First-principles data

formula & system & method & remark & free-surface segregation energy from an interstitial site in bulk NiAl (negative if bound) (solute on the NiAl fracture surface) [eV] \\
\hline
interstitial H atom at the NiAl(110) / N-terminated wz-AlN(000-1) coincidence heterointerface & one solute atom per 0.93 nm², matched at 8:11 surface cells, rotated by 12.4°, AlN strained by 3.7% and -2.7% & r2SCAN & not checked against measurements; an idealized interface, with no sites tried inside the AlN; the conductor would break within itself first & -1.30 \\